[DFT (LDA)] SnGeSe3 in P-31m, #162: E_form = -0.29 eV atom⁻¹
[DFT-r2SCAN] MgCdS2 in Amm2: polycrystalline shear modulus in the Voigt-Reuss-Hill approximation = 9.38 GPa, VRH-averaged elastic modulus E = 25.33 GPa, VRH Poisson's ratio = 0.350, longitudinal sound speed in the polycrystalline material = 3.506 km/s, aggregate shear-wave velocity V_S = 1.685 km/s
[CHGNet 0.3.0+D3(BJ) (machine-learned potential)] RbIBr2 (rubidium dibromoiodide) in R-3m, #166, +2.4% uniaxial strain along [0001]: mean atomic volume = 51.4 Å³ per atom
[DFT-r2SCAN] dysprosium tin oxide DySnO in P4/nmm, #129 (remark: not the ground state): magnetic moment per atom = 1.64 μ_B/atom
[HSE06+D3] SeO2 (selenium dioxide) in Pmc21, #26, +1.5% biaxial strain in the (100) plane: calculated E_g (direct) = 5.574 eV, median energy of optical excitations = 9.157 eV, elastic strain energy = 0.313 meV per atom, average in-plane stress (tensile positive) = 0.596 GPa
[vdW-DF-cx] intermetallic Pt3Ir2Co5 in P3m1, #156: D(E) averaged from about 0.2 eV below to about 0.2 eV above E_F = 1.254 states/eV per atom, spin polarization near the Fermi level = -13.83 %, maximum spin magnetic moment on a single atom = 1.780 μB
[SCAN] potassium calcium lead bromide K2CaPbBr6 in Fm-3m, #225: mean atomic volume = 38.6 Å³ per atom
[DFT-PBEsol] rubidium silver thallium fluoride Rb2AgTlF6 in C2/m, #12, -1% uniaxial strain along [100]: elastic strain energy = 0.207 meV per atom, uniaxial stress (+ tensile, − compressive) = -0.276 GPa
[WC] CoAu7 in Fm-3m (remark: not the ground state; doubtful): magnetic moment per atom = 0.22 μ_B/atom
[r²SCAN+rVV10] intermetallic Ni3PdSn3 in Cm, #8: mean atomic volume = 16.3 Å³ per atom
[MS2] NbCo3Al2 in P4/mmm: D(E) averaged from about 0.2 eV below to about 0.2 eV above E_F = 0.462 states/eV per atom
[DFT-HSE06] lead aluminum bismuth oxide Pb2AlBiO6 in Fm-3m, #225: mean atomic volume = 12.7 Å³ per atom
[PET-MAD-S 1.6 (machine-learned potential)] ordered Ga0.8Al0.2P0.4As0.6 in Imm2, #44: E_form = -0.51 eV atom⁻¹
[BLYP] ordered K0.5Na0.5BaBr3 in R3, #146: electron band mass = 0.38 m_0
[PET-MAD-S 1.6 (machine-learned potential)] AuCu3-type YSn3 in Pm-3m, #221: lowest zone-centre optic mode frequency (negative when imaginary) = 53.06 cm-1
[TM] Ba2SiS4 (barium thiosilicate) in Ama2, #40: directional harmonic mean hole mass ⟨1/m_h*⟩⁻¹ = 1.315 m_0
[DFT-r2SCAN] V7Cu in I4/mmm: mean atomic volume = 13.1 Å³ per atom
[DFT-r2SCAN] intermetallic NbTa3Co7Cu in P3m1, #156, +1.5% shear strain between [1-100] and [0001]: D(E) averaged from about 0.4 eV below to about 0.4 eV above E_F = 1.071 states/eV per atom, spin polarization near the Fermi level = -1.58 %, maximum spin magnetic moment on a single atom = 1.480 μB
[DFT-PBEsol] double perovskite Ca2MnWO6: mean atomic volume = 11.8 Å³ per atom
[BEEF-vdW] mercury magnesium telluride Hg2MgTe3 in P-3m1, #164 (remark: without LO-TO splitting): ω_max(Γ) = 173 cm-1
[MACE-MPA-0 (machine-learned potential)] TiGeSi2O8 in Pm, #6: E_form = -2.60 eV atom⁻¹
[r²SCAN+D3(BJ)] CuSiO3 in Pmma (remark: not the ground state; doubtful): electron band mass = 2.50 m_0
[DFT-r2SCAN] CsRbLi2GeO4 in P-1, #2, on the lattice of CsRbLi2SiO4 (remark: doubtful): directional harmonic mean hole mass ⟨1/m_h*⟩⁻¹ = 4.007 m_0
[DFT-PBEsol] SnGeS2Se2, sheet: unit-cell parameter a = 3.612 angstrom, b-axis length = 6.249 angstrom, mean distance to the closest neighbouring atom = 2.497 angstrom, vertical distance between the top and bottom atoms = 3.109 angstrom